First-principles data

1. Ti₂NbCo₆Ni₃ in R3m, no. 160, ε_biax = +1% in the (112̄0) plane: HSE06 (remark: doubtful: the average over energy may be far from the value at the Fermi level itself, and can even change the other way) mean density of states in a window of roughly ±0.4 eV centred on EF 0.483 states/eV per atom
2. In₃AuAl₂Sb₆ in Pmm2, no. 25, at the lattice parameters of In₃GaAl₂Sb₆: PBEsol mean density of states in a window of roughly ±0.4 eV centred on EF 0.365 states/eV per atom
3. W₅Se₆Te₄ in P3̄m1, no. 164: HISS mean density of states in a window of roughly ±0.4 eV centred on EF 0.283 states/eV per atom
4. CrInTe₄ in P2/m, no. 10: PBEsol mean density of states in a window of roughly ±0.4 eV centred on EF 0.520 states/eV per atom, highest spin magnetic moment among all atomic sites 2.601 μB